Computed values

Q: What does r²SCAN give for orthorhombic HfO2 (space group Pbca, antipolar) (film constrained in plane to the (101) net of the polar phase, biaxially strained by -3%, in its own energetically favored orientation) (remark: not checked against measurements)?
A: The film energy relative to the polar orthorhombic phase (Pca2_1) film is -30.8 meV per formula unit.